[GGA-PBE] Mg5ZnO6 (space group C2/m), +2% biaxial (001) strain at constant perpendicular cell length: mean nearest-neighbour distance = 2.150 Å, shortest bond length from Zn to its first coordination sphere = 2.179 Å, distance from zinc to the furthest atom in its first coordination sphere = 2.198 Å
[PW91] CoAuCu (space group P3m1): D(E) averaged from about 0.2 eV below to about 0.2 eV above E_F = 0.869 states/eV per atom, largest atomic spin magnetic moment = 1.795 μB
[GGA-PBEsol] Y2O3 (space group Ia-3), on the lattice of In2O3: m_e* = 0.57 m₀
[AM05] LuPdGe (space group P63mc): V/N = 18.2 Å3/atom
[MACE-MPA-0 (machine-learned potential)] HfTi2TaSi4 (space group Pmmm), at 4 GPa: V/N = 15.1 Å3/atom
[PBE+SOC] NaBrF2 (space group R-3m): enthalpy of formation = -1.71 eV/atom
[GGA-PBE] TaW3Mo3 (space group Cm), +1% biaxial strain in the (001) plane, other dimensions held: D(E) averaged from about 0.2 eV below to about 0.2 eV above E_F = 0.450 states/eV per atom, elastic strain energy = 5.760 meV/atom, half-trace of the in-plane stress tensor (compression negative) = 5.885 GPa
[MACE-MPA-0 (machine-learned potential)] In4GaPSb4 (space group Cm): bulk elastic modulus = 45 GPa
[HSE06@PBE] ordered ZnS0.5Se0.5 (space group P-4m2), +2.25% biaxial (001) strain at constant perpendicular cell length: computed minimum direct energy gap = 2.498 eV
[LDA] Sr2NbRuO6 (space group P4/mbm): D(E) averaged from about 0.4 eV below to about 0.4 eV above E_F = 0.325 states/eV per atom, spin polarisation near the Fermi level = -19.64 %, largest atomic spin magnetic moment = 0.629 μB, E − E(I4/m ordering) = 33.14 meV/atom
[GGA-PBEsol] Zr3Cl4F2, sheet, +1.5% uniaxial strain in its plane, at right angles to a shortest lattice vector: directionally averaged hole effective mass (harmonic mean) = 0.502 m₀, elastic strain energy = 1.660 meV/atom, uniaxial membrane stress (negative in compression) = 1.315 N/m
[GGA-PBE] A15 V3Ga (space group Pm-3n), -1% equibiaxial strain in (001): mass per unit volume = 6.790 g/cm^3, mean nearest-neighbour distance = 2.430 Å, shortest bond length from Ga to its first coordination sphere = 2.661 Å, distance from gallium to the furthest atom in its first coordination sphere = 2.686 Å, lattice strain perpendicular to the (001) planes = 1.264 % [experiment: unstrained V3Ga (Pm-3n): density = 6.64 g/cm³ (x-ray lattice parameters)]